First-principles data

Task: estimate the CAM-B3LYP result for Rb$_3$K$_3$Cd$_6$As$_4$P$_2$ (C2/m, no. 12) (remark: doubtful: it includes the strain energy of another functional's geometry).
Answer: energy of mixing from RbKCd2P2 and RbKCd2As2 in the P-3m1 structure 0.767 meV/atom